Simulation summary

When ZrTi$_{3}$N$_{4}$O$_{2}$ (space group Amm2) is calculated with LDA, the heat of formation is -2.3 eV/atom.
When Cd3Zn2SeTe4 (space group I-4m2) is calculated with SG4, the heat of formation is -0.4 eV/atom.
We ran LDA on TlSe-type indium monotelluride and found that its heat of formation is -0.3 eV/atom. In the lab, InTe (I4/mcm) shows a formation enthalpy of -17.2 kcal/mol (298 K).
We ran r²SCAN on W4Si3Ge (space group C2/m) and found that its heat of formation is 0.2 eV/atom.
When Zr$_{3}$As$_{2}$O$_{3}$ (space group Cmcm) is calculated with r²SCAN, the heat of formation is -2.2 eV/atom.
We ran r2SCAN+D3(BJ)-ATM+SOC on Cs$_{2}$Y$_{2}$MgZnSe$_{6}$ (space group Amm2) (remark: doubtful: it includes the strain energy of another functional's geometry) and found that its heat of formation is -1.8 eV/atom.
When tetragonal Hf₂SiPTe₂ (space group P4̄m2) is calculated with r2SCAN-L (remark: doubtful: it includes the strain energy of another functional's geometry), the heat of formation is -0.8 eV/atom.
When Cs$_{2}$TaNbO$_{6}$ (space group Amm2) is calculated with HSE (remark: doubtful: it includes the strain energy of another functional's geometry), the heat of formation is -2.5 eV/atom.
We ran HSE on CaGaN (space group P4$_{2}$/mmc) and found that its heat of formation is -0.3 eV/atom.
We ran GGA-PBEsol on Ga$_{3}$P$_{2}$As (space group P3m1) and found that its heat of formation is -0.4 eV/atom.
When Sc$_{6}$TaNbO$_{2}$ (space group Fm$\bar{3}$m) is calculated with LDA, the heat of formation is -1.3 eV/atom.
When Pt$_{5}$ZnAl$_{2}$ (space group Cmmm) is calculated with GGA-PBEsol, the heat of formation is -0.8 eV/atom.
When PbSnO$_{3}$ (lead metastannate) (space group R$\bar{3}$) is calculated with optB88-vdW (remark: doubtful: it relaxed to a cell whose proportions differ from the given one's by over 8%), the heat of formation is -1.7 eV/atom.
We ran r²SCAN on TiNbC$_{2}$ (space group R3m) and found that its heat of formation is -0.7 eV/atom.
We ran AM05 on LaNiAl$_{4}$Ge$_{2}$ (space group R$\bar{3}$m) (remark: doubtful: it includes the strain energy of another functional's geometry) and found that its heat of formation is -0.5 eV/atom.
When Cd$_{2}$Hg$_{3}$Zn$_{3}$S$_{8}$ (space group P3m1) is calculated with optPBE-vdW, the heat of formation is -0.6 eV/atom.
We ran LDA on HfTa$_{2}$WO$_{10}$ (space group P4mm) (remark: doubtful: it includes the strain energy of another functional's geometry) and found that its heat of formation is -3.0 eV/atom.
We ran GGA-PBEsol on ZrZnGa$_{2}$ (space group P4/mmm) and found that its heat of formation is -0.5 eV/atom.
When PbGeSn$_{2}$S$_{3}$Se (space group Pm) is calculated with PET-OMat-S (machine-learned potential), the heat of formation is -0.4 eV/atom.
We ran r²SCAN on CaCuAsN (space group P4/nmm) and found that its heat of formation is -0.6 eV/atom.
We ran GGA-PBEsol on AlAgSeS (space group P3m1) and found that its heat of formation is -0.6 eV/atom.
We ran PET-OMat-S (machine-learned potential) on chalcopyrite-type BeSiP$_{2}$ and found that its heat of formation is -0.4 eV/atom.
When HfPd$_{5}$ (space group Cmmm) is calculated with LDA (remark: doubtful: it includes the strain energy of another functional's geometry), the heat of formation is -0.6 eV/atom.
We ran r²SCAN on Mg5STe4 (space group R3m) and found that its heat of formation is -1.1 eV/atom.
We ran BLYP on Mg$_{2}$CdZn$_{3}$Se$_{6}$ (space group P3m1) and found that its heat of formation is -1.0 eV/atom.
We ran PBEsol+D3 on AuAlSeTe (space group I2$_{1}$2$_{1}$2$_{1}$) and found that its heat of formation is -0.3 eV/atom.
When TiSiO$_{4}$ (titanium orthosilicate) (space group I$\bar{4}$m2) is calculated with GGA-PBEsol, the heat of formation is -2.9 eV/atom.
When Ag$_{4}$Cu$_{4}$Bi$_{3}$Sb (space group P$\bar{4}$3m) is calculated with MACE-MPA-0 (machine-learned potential), the heat of formation is 0.1 eV/atom.
When Mg$_{2}$Pt$_{6}$B (space group Fm$\bar{3}$m) is calculated with PET-MAD-S 1.6 (machine-learned potential), the heat of formation is -0.7 eV/atom.
We ran LDA on Sr$_{2}$Ag$_{2}$Se$_{3}$ (space group C2/m) (remark: doubtful: it includes the strain energy of another functional's geometry) and found that its heat of formation is -1.2 eV/atom.
When monoclinic Cu₂HgS₂SeSnTe (space group Cm) is calculated with GGA-PBEsol, the heat of formation is -0.2 eV/atom.
We ran r²SCAN on Pd$_{5}$InSe (space group P4/mmm) and found that its heat of formation is -0.4 eV/atom.